First-principles data

compound & symmetry & system & method & remark & result \\
\hline
β-Ga$_2$O$_3$ & - & ($\mathrm{Zn_{Ga}}$ + $\mathrm{Li_{i}}$) complex, charge +1, spin 1/2, on the Ga site with 4 O at a mean 1.84 Å, about C1 symmetry, nucleus: Zn with 4 O at 1.85 to 2.02 Å and 1 Li at 2.27 Å, part of the defect, 1.92 Å from the atom with the most spin & HSE06 & the isotropic part lacks core polarization & isotropic hyperfine coupling constant of ⁶⁷Zn -14.0 MHz; axial component (A∥ − A$_{iso}$)/2 of the ⁶⁷Zn hyperfine tensor -1.19 MHz \\
initially adsorbate-free Si(111)-(2×2) with adatoms and rest atoms, bearing 5.9 adsorbed HCl per nm² & - & 1.53 nm² surface cell & r²SCAN+rVV10 & a rebuilt layer, which a real surface needn't reach; this method missed its lab check on level shifts & vacuum level shift relative to the unmodified surface, referenced to the electrostatic potential deep in the slab 0.34 eV \\
reaction 1/3 Ru3(CO)12(g) + 3/2 AlH(CH3)2(g) → RuAl(s) + 1/2 Al(CH3)3(g) + 4 CO(g) + 3/2 CH4(g) & - & - & rev-vdW-DF2 & this method missed its lab check, putting depositions too far uphill & electronic reaction energy ΔE$_r$ 0.26 eV; ΔG$_{rxn}$ (200 °C, each gas at 1 bar) -2.36 eV; ΔG$_{rxn}$ (300 °C, each gas at 1 bar) -2.88 eV; ΔG$_{rxn}$ (400 °C, each gas at 1 bar) -3.40 eV \\
sinoite (Si$_2$N$_2$O) & - & $\mathrm{Ni_{Si}}$, spin magnetic moments of 3 and 2 μB in charge states -1 and -2, respectively & HSE06 & - & configuration-coordinate difference ΔQ between the q = -1 and q = -2 equilibrium geometries 1.74 amu^½ Å; largest single-atom relaxation between charge states -1 and -2 0.27 angstrom \\
gas-phase dissociation Ti(NMe2)(OH)3 → Ti(NMe2)(OH)2 + OH & - & - & CCSD(T)//ωB97X-D3(BJ) & not checked against measurements & bond strength (BDE, 0 K) 4.70 eV \\
Hacac(ads) on Ir(100) & - & Hacac: acetylacetone (enol) & detailed balance with unit sticking on r²SCAN+rVV10//rev-vdW-DF2 & the same calculation in rev-vdW-DF2 missed its lab check on binding energies & log₁₀ of the desorption rate coefficient in s⁻¹ at 200 °C -8.9; log₁₀ of the desorption rate coefficient in s⁻¹ at 300 °C -3.9; log₁₀ of the desorption rate coefficient in s⁻¹ at 400 °C -0.3 \\
SiH$_3$(NiPr$_2$)/bixbyite-In$_2$O$_3$(111) (clean surface) & - & molecular adsorbate, areal density 0.56 nm⁻² & ωB97M-V//r²SCAN+rVV10 & not checked against measurements; at best metastable, as a reacted form is lower in r2SCAN+rVV10 & adsorbate binding energy E$_b$ (more negative = stronger binding) -1.23 eV \\
β-Si3N4(0001) with 6.0 NH2 and 6.0 NH per nm² & - & C atom (in C8H21N3Ta; bonded to N and 3 C) of the adsorbed product of the step N-Ta(NtBu)(NEt2)2* + NH3 → N-Ta(NtBu)(NH2)(NEt2)* + HNEt2 (earlier: Ta(NtBu)(NEt2)3 binds at N-H and loses NEt2 as HNEt2), coverage 0.67 per nm² & r²SCAN ΔSCF on r²SCAN+rVV10 geometries & not checked against measurements; the product may have lower forms & core-level C 1s binding-energy shift (relative to C bonded to N and 3 C in gaseous Ta(NtBu)(NEt2)3) -0.65 eV; initial-state part of the C 1s shift (relative to C bonded to N and 3 C in gaseous Ta(NtBu)(NEt2)3) 0.01 eV; final-state (screening) part of the C 1s shift (relative to C bonded to N and 3 C in gaseous Ta(NtBu)(NEt2)3) -0.66 eV \\
the reaction Si2H6* → SiH3SiH2* + H* on Ru(0001) precovered with 2.5 acac per nm² & - & 1.59 nm² cell, acac: acetylacetonate & r²SCAN+rVV10//rev-vdW-DF2 & the same calculation in rev-vdW-DF2 missed its lab check on clean surfaces' barriers; an adsorbate has partly split; the top lies below the separated reactants or products & reverse E$_a$ relative to isolated adsorbed products -0.17 eV \\
cubic intermetallic PtAl$_2$ & Fm$\bar{3}$m & $\mathrm{Hf_{Al}}$, element-rich limits at μ$_i$ = μ$_i$(pure element) or where a vacancy formation energy reaches zero, other compounds neglected & r²SCAN & not checked against measurements & solution energy of Hf under Pt-rich conditions, relative to bulk Hf -1.06 eV; solution energy of Hf under Al-rich conditions, relative to bulk Hf 0.39 eV \\
alpha-GaN & - & ($\mathrm{Cd_{Ga}}$ + $\mathrm{Ge_{Ga}}$) complex, lowest-energy configuration for each charge state & DD-r²SCAN & not checked against measurements & Ω$_{rel}$ at q = 0 7.1 Å^3; strain derivative of the formation energy in charge state 0 under tensile biaxial strain in the (001) plane -147 meV/%; rate of change of the formation energy with uniaxial-stress tensile strain along [100], q = 0, lowest value over orientations -58 meV/%; dE_f/dε for uniaxial stress ∥ [100] (ε > 0 in tension, q = 0, max. over orientations) -44 meV/% \\
the reaction Al(CH3)2Cl* → Al(CH3)Cl* + CH3* on Al/Co-terminated CoAl(110) precovered with 14.3 Al per nm² & - & 0.91 nm² cell & optB88-vdW//rev-vdW-DF2 & the same calculation in rev-vdW-DF2 missed its lab check on clean surfaces' barriers; it may split as it lands & forward activation barrier from the adsorbed reactant 0.07 eV \\
diffusion of the pair of substitutional S and a vacancy on Al sites along the coincidence interface of Al3Sc(111) with Ta-terminated WC-type TaN(0001) & - & domain-matched at 1:4 surface unit cells, 0° twist, TaN carrying strains of -1.6% and -1.6% & RPBE & the same calculation in r2SCAN missed its lab check; an idealized interface & [10$\bar{1}$] migration barrier 1.13 eV; [$\bar{1}$2$\bar{1}$] migration barrier 1.13 eV; lowest-direction migration energy relative to bulk -0.10 eV; migration barrier in the easiest direction minus the bulk's, plus the segregation energy -0.14 eV \\
($\bar{1}$11)-oriented monoclinic ZrO$_2$ after surface hydroxylation (4.5 × 10¹⁴ OH/cm² in bridging sites) & - & Zr atom (in C4H12N2Zr; bonded to 2 N, and to 4 O of the surface) of the adsorbed product of the step O-H* + O-Zr(NMe2)3* → (O)2Zr(NMe2)2* + HNMe2 (earlier: Zr(NMe2)4 binds at O-H and loses NMe2 as HNMe2), adsorption density 0.75 nm⁻² & PBEsol ΔSCF on r²SCAN+rVV10 geometries & not checked against measurements; the product may have lower forms; less sure for a transition metal in a compound & ΔBE(Zr 3d5/2) relative to Zr bonded to 4 N in gas-phase Zr(NMe2)4 -0.03 eV \\
rock-salt CaO with 4 Be for Ca in 16 formula units & - & one quasi-random cell, stress-free, space group P1, pseudocubic axes a ≤ b ≤ c & r²SCAN+rVV10 & not checked against measurements & cell parameter a 4.673 angstrom; cell parameter along the b axis 4.719 angstrom; c-axis length 4.750 angstrom; cell volume per formula unit 26.08 Å^3; max(abs(α − 90°), abs(β − 90°), abs(γ − 90°)) 4.5 ° \\
H$_2$ on rutile SnO$_2$(110) with a fluorinated surface of 4.7 terminal and 4.7 bridging F per nm² & - & molecular adsorbate, areal density 0.78 nm⁻² & HSE06-D3//r²SCAN+rVV10 & not checked against measurements; depends on the slab's thickness & adsorbate binding energy E$_b$ (more negative = stronger binding) -0.09 eV \\